First-principles data

Ti2RuNiBi2 (I-42d, tetragonal), biaxial ε∥ = -0.8%, (001) plane / PBEsol / calculated Eg^dir: 0.605 eV
ordered Cd0.5Hg0.5S0.25Se0.75 (P3m1, trigonal) / PET-MAD-S 1.6 (machine-learned potential) (remark: without LO-TO splitting) / ω_max(Γ): 259 cm^-1